Computed values

Y6MgPd2 (Immm) was studied in r2SCAN meta-GGA, where its magnetic moment equals 0.0 μB per atom.

monoclinic BaMnGaF$_{7}$ (C2/c, no. 15) was studied in r2SCAN+U, where its magnetic moment equals 0.0 μB per atom.

Within r2SCAN meta-GGA, cubic Ba$_{6}$In$_{2}$N (Fm$\bar{3}$m, no. 225) is found to have a magnetic moment of 0.3 μB per atom.

Na2Sr3NpS6 (C2/m) was studied in r2SCAN+rVV10, where its magnetic moment equals 0.0 μB per atom.

Within r2SCAN+rVV10, orthorhombic VS$_{2}$ (Fmm2, no. 42) is found to have a magnetic moment of 0.0 μB per atom.

orthorhombic LaMnCo$_{2}$ (Pmmn, no. 59) was studied in r2SCAN meta-GGA, where its magnetic moment equals 1.5 μB per atom.

Within r2SCAN meta-GGA, rhombohedral Gd$_{2}$PtAl$_{6}$Si$_{4}$ (R$\bar{3}$m, no. 166) is found to have a magnetic moment of 1.1 μB per atom.

monoclinic CrSbS$_{4}$ (C2/m, no. 12) was studied in r2SCAN+rVV10, where its magnetic moment equals 0.0 μB per atom.

Within r2SCAN+rVV10, Cs2OsBrCl5 (I4mm) is found to have a magnetic moment of 0.0 μB per atom.

Am2O3 (P-3m1) was studied in r2SCAN meta-GGA, where its magnetic moment equals 0.0 μB per atom.

Within r2SCAN meta-GGA, cubic TiCoCuGa (F$\bar{4}$3m, no. 216) is found to have a magnetic moment of 0.0 μB per atom.

Within r2SCAN meta-GGA, rhombohedral Cu$_{3}$RuO$_{6}$ (R$\bar{3}$, no. 148) is found to have a magnetic moment of 0.1 μB per atom.

monoclinic UFeH$_{6}$ (C2/m, no. 12) was studied in r2SCAN meta-GGA, where its magnetic moment equals 0.2 μB per atom.

Na3Co(AsO4)(CO3) (P21) was studied in r2SCAN+U, where its magnetic moment equals 0.0 μB per atom.

Within r2SCAN meta-GGA, tetragonal Ti$_{5}$NbIr$_{2}$ (P$\bar{4}$m2, no. 115) is found to have a magnetic moment of 0.0 μB per atom.

hexagonal Ti$_{6}$CrBi$_{2}$ (P$\bar{6}$2m, no. 189) was studied in r2SCAN meta-GGA, where its magnetic moment equals 0.0 μB per atom.

Within r2SCAN+rVV10, rhombohedral Ti$_{4}$SnTe$_{8}$ (R$\bar{3}$m, no. 166) is found to have a magnetic moment of 0.2 μB per atom.

monoclinic Ac$_{2}$RuO$_{6}$ (P2$_{1}$/c, no. 14) was studied in r2SCAN meta-GGA, where its magnetic moment equals 0.2 μB per atom.

tetragonal Ni$_{4}$Pt$_{3}$ (I4/mmm, no. 139) was studied in r2SCAN meta-GGA, where its magnetic moment equals 0.6 μB per atom.

monoclinic Sr$_{6}$PtZn$_{2}$ (P2$_{1}$/c, no. 14) was studied in r2SCAN meta-GGA, where its magnetic moment equals 0.0 μB per atom.

tetragonal CaCoRhAs$_{2}$ (I$\bar{4}$m2, no. 119) was studied in r2SCAN meta-GGA, where its magnetic moment equals 0.0 μB per atom.

Within r2SCAN meta-GGA, tetragonal MgFe$_{3}$Pd$_{12}$ (P4/mmm, no. 123) is found to have a magnetic moment of 0.8 μB per atom.

Mn2NiRh9 (P4/mmm) was studied in r2SCAN meta-GGA, where its magnetic moment equals 0.2 μB per atom.

orthorhombic CuPdRh$_{2}$O$_{6}$ (Cmmm, no. 65) was studied in r2SCAN+U, where its magnetic moment equals 0.3 μB per atom.

rhombohedral RbNpS$_{2}$ (R$\bar{3}$m, no. 166) was studied in r2SCAN+rVV10, where its magnetic moment equals 1.0 μB per atom.

Within r2SCAN+rVV10, trigonal NaAgPuCl$_{6}$ (P$\bar{3}$1c, no. 163) is found to have a magnetic moment of 0.4 μB per atom.

Within r2SCAN+rVV10, triclinic C$_{12}$H$_{14}$Fe$_{2}$N$_{4}$O$_{4}$S$_{2}$ (P$\bar{1}$, no. 2) is found to have a magnetic moment of 0.0 μB per atom.

Within r2SCAN meta-GGA, SrRh2Sb2 (P4/nmm) is found to have a magnetic moment of 0.0 μB per atom.

orthorhombic Sc$_{5}$Ir$_{6}$Sn (Immm, no. 71) was studied in r2SCAN meta-GGA, where its magnetic moment equals 0.1 μB per atom.

ScCr6GaGe5 (Pm) was studied in r2SCAN meta-GGA, where its magnetic moment equals 0.0 μB per atom.

Within r2SCAN+rVV10, tetragonal CsTl$_{2}$CuBr$_{5}$ (I4/mcm, no. 140) is found to have a magnetic moment of 0.0 μB per atom.

monoclinic Ti$_{2}$V$_{4}$Ga$_{3}$N$_{3}$ (C2/c, no. 15) was studied in r2SCAN meta-GGA, where its magnetic moment equals 0.0 μB per atom.